[r2SCAN+D3(BJ)] In5SbS9 (P31m): E_f = -0.74 eV/atom